Calculated properties

Crystal & System & Theory & Remark & Ti 2p3/2 core-level binding energy (CLBE, Fermi-level reference, aligned to one measured peak) [eV] \\
\hline
clean TiN(100) & surface Ti atom (bonded to 5 N, and to Se of the adsorbate; 0.1 Å below the adsorbate-free surface's top heavy atom) beside intact adsorbed H2Se, coverage = 0.86/nm2 & PBEsol ΔSCF on r2SCAN+rVV10 geometries & its lab check passed, but had no case like this; its calibration, in a metal, may not carry over & 454.79 \\
clean C54-TiSi$_{2}$(001) slab & surface Ti atom (bonded to 8 Si, and to Cl and Mo of the adsorbate; 0.1 Å above the adsorbate-free surface's top heavy atom) beside reacted MoOCl4 (split into Cl2Mo (on Si and Ti), O (on Si and Ti) and 2 × Cl (on Ti)), coverage = 0.64/nm2 & RPBE ΔSCF on r2SCAN+rVV10 geometries & its lab check passed, but had no case like this; the thin slab distorts; the surface is metastable, as it has a lower form; its calibration, in a metal, may not carry over; other products may be lower & 454.03 \\